Mn at the grain boundary of a Σ5 (001) twist bicrystal of fcc Ir, substituting for Ir, 2.71 solute atoms per nm² by PBEsol + Landauer transport (remark: the same calculation in r2SCAN missed its lab check on pure metals' clean boundaries; what a magnetic solute adds depends strongly on the functional; may not be converged) -> increase in resistance-area product over the clean boundary 0.131 fΩ m², specific resistance 0.732 fΩ m², mean probability of electron backscattering at the interface 59.9 %, specific Landauer conductance (per unit area) 0.8184 ×10¹⁵ S/m²